Computed values

| crystal | symmetry | system | theory | unit-cell parameter a [Å] | b [Å] | unit-cell edge length c [Å] | mass density [g/cm^3] | mean distance to the closest neighbouring atom [Å] | distance from silicon to the closest atom in its first coordination shell [Å] |
|---|---|---|---|---|---|---|---|---|---|
| Ru2CoNiSi8 | No. 12 | (001)-plane biaxial strain: +2% | PBE | 14.35 | 3.922 | 6.249 | 5.250 | 2.349 | 2.228 |